DFT results

We ran DFT-HSE06 on the (0 0 1) C6H8Cl2CuN2 surface (No. 12) (2 H termination above 2 H, from the bulk band edges) and found that its ionization energy is 6.17 eV.
We ran DFT-r2SCAN on the (1 0 0) pyroxene-type BiGaO3 surface (half a layer of O termination above O and BiGa, from the bulk band edges) and found that its ionization energy is 5.86 eV.
When the (1 0 1) chalcopyrite copper indium telluride surface (Te termination above In, from the bulk band edges) is calculated with DFT-HSE06, the ionization energy is 5.18 eV.
When the (110) surface of Ga8As7P (F-43m) (ending in Ga4As3P over Ga4As4, from the bulk band edges) is calculated with DFT-r2SCAN, the ionization energy is 5.15 eV.
When the (0 0 1) Mg2Cd3Se5 surface (No. 119) (half a layer of Cd termination above Se, Mg, Se, Cd, Se and Cd, from the bulk band edges) is calculated with r²SCAN+rVV10, the ionization energy is 5.99 eV.
When the (1 0 0) Sr3Al2Bi4 surface (No. 15) (half a layer of Sr termination above Bi, from the bulk band edges) is calculated with r²SCAN+rVV10, the ionization energy is 2.14 eV.
When the (2 1 0) Y3NbO7 surface (No. 2) (2 O termination above O, O, 2 O and O, from the bulk band edges) is calculated with DFT-HSE06, the ionization energy is 7.25 eV.
We ran r²SCAN+rVV10 on the (2 0 -1) C14H10HgN6S2 surface (No. 15) (H (out of CH2) termination above H (out of CH), half a layer of C, half a layer of C, HN, half a layer of C, half a layer of C, CHNS, C (out of CH), CH (out of CH2), 2 N, CH2, CH, H (out of CHNS) and 2 C, from the bulk band edges) and found that its ionization energy is 6.45 eV.
We ran r²SCAN+rVV10 on the (0001) surface of 3R-MoSe2 (R3m) (ending in Se over Mo, from the bulk band edges) and found that its ionization energy is 5.12 eV.
We ran r²SCAN+U+rVV10 on the (401) surface of FeNF2 (C2/m) (ending in F over Fe, from the bulk band edges) and found that its ionization energy is 6.57 eV.
When a (0 1 0) slab of Y2SiO4(CO3) (No. 2) (O (out of OC) termination above C (out of OC) and O, from the bulk band edges) is calculated with DFT-HSE06, the ionization energy is 8.84 eV.
We ran r²SCAN+rVV10 on the (10-10) Zn2TeSe surface (No. 156) (ZnTe termination above ZnSe, from the bulk band edges) and found that its ionization energy is 5.34 eV.